First-principles data

Q: What does MACE-MPA-0 (machine-learned potential) give for Pt2Co21B6 (Fm-3m)?
A: The lowest optical phonon at the zone centre (negative if imaginary) is 65.90 cm⁻¹.

Task: estimate the DFT-PBEsol result for InAlPAs (P3m1).
Answer: energy of formation -0.31 eV per atom

Task: estimate the PET-OMAD-S (machine-learned potential) result for ordered ZnSe0.5Te0.5 (R-3m).
Answer: bulk modulus 64 GPa

Task: estimate the DFT-r2SCAN result for hcp Co (P63/mmc) (+1.6% biaxial strain in the (0001) plane) (remark: without LO-TO splitting).
Answer: top optical phonon 117 cm⁻¹

Q: What does DFT-PBEsol give for a sheet of MgCdCl4 (-0.75% biaxial strain in its plane)?
A: The energy relative to the unstrained cell is 0.896 meV/atom and the mean in-plane stress, positive in tension is -0.346 N/m.

Task: estimate the DFT-PBEsol result for Pt4BC (I4/mmm).
Answer: density of states within about 0.2 eV of the Fermi level 0.312 states/eV per atom

Q: What does PBE+D3(BJ) give for NbWN2I2 (Cm)?
A: The lattice constant a is 11.94 Å, the lattice constant b is 3.256 Å, the lattice constant c is 5.632 Å, the density is 8.558 g/cm³, the mean distance to the nearest neighbour is 2.308 Å and the β of the conventional cell is 98.17 °.

Q: What does DFT-r2SCAN give for TiNbRu4Al2 (R-3m) (+1% (0001) biaxial strain)?
A: The density of states within about 0.2 eV of the Fermi level is 0.538 states/eV per atom, the energy relative to the unstrained cell is 3.545 meV/atom and the mean in-plane stress, positive in tension is 3.877 GPa.

Q: What does GFN1-xTB (tight binding) give for Nb3WS8 (Imm2) (remark: doubtful: this method may have relaxed the cell to another structure than the given one; without LO-TO splitting)?
A: The top optical phonon is 378 cm⁻¹.

Task: estimate the GFN1-xTB (tight binding) result for ordered W0.25Mo0.75S2 (Imm2) (+1.2% (010) biaxial strain) (remark: doubtful: it relaxed to a cell whose proportions differ from the given one's by over 8%).
Answer: mean electron mass 0.80 electron masses

Q: What does DFT-PBE give for Cd3PbS3Se (P3m1)?
A: The calculated band gap is 1.05 eV.

As measured, unstrained ZnO (P63mc) has a band gap of 3.2 eV (bulk).
Task: estimate the PBE+U result for wurtzite ZnO (P63mc) (+1.6% uniaxial strain along [1-100]).
Answer: calculated band gap 1.42 eV

Q: What does PBE0 give for ordered Sn0.5Si0.5O2 (I-4)?
A: The calculated smallest direct gap is 6.104 eV.

Task: estimate the DFT-PBEsol result for cubic lead titanate (Pm-3m) (at 8 GPa).
Answer: hole mass (harmonic mean over directions) 0.397 m_e

Task: estimate the DFT-PBEsol result for TiNiSi4 (R-3m) (-1% uniaxial strain along [11-20]).
Answer: lattice constant c 22.66 Å, density 4.211 g/cm³, mean distance to the nearest neighbour 2.351 Å, shortest distance from Ti to its first shell of neighbours 2.572 Å, longest distance from Ti to its first shell of neighbours 2.740 Å and mean transverse strain 0.308 %

Task: estimate the PBE+D4 result for GaAlAs2 (P3m1).
Answer: hole mass (harmonic mean over directions) 0.137 m_e

Task: estimate the PET-OMAD-S (machine-learned potential) result for ordered Sc0.25In0.25Al0.5N (I-4).
Answer: energy of formation -1.14 eV per atom

Task: estimate the Stillinger-Weber (force field) result for Cd4S2SeTe (Pm) (at 2 GPa).
Answer: volume 26.7 Å³ per atom

Task: estimate the RPBE result for Pb2CaCl6 (I4/mmm).
Answer: calculated band gap 2.54 eV

Task: estimate the DFT-r2SCAN result for As3N5 (Imm2) (+2.4% biaxial strain in the (100) plane).
Answer: lattice constant a 2.836 Å, lattice constant b 14.05 Å, lattice constant c 4.776 Å, density 5.143 g/cm³, mean distance to the nearest neighbour 1.818 Å and shortest distance from As to its first shell of neighbours 1.744 Å

Q: What does GW (G0W0@PBEsol) give for alpha-beryllium sulfate (-3% [110] uniaxial strain)?
A: The calculated band gap is 10.35 eV.

Task: estimate the PBE+D3 result for AgBiF4 (R-3m) (keeping the NaBiF4 lattice).
Answer: mean electron mass 0.80 electron masses

Q: What does DFT-PBE give for BaCa2Sb2 (Cmc21)?
A: The energy of formation is -1.05 eV per atom.

Task: estimate the MACE-MPA-0 (machine-learned potential) result for Ga6P4SbAs (Pm).
Answer: volume 22.6 Å³ per atom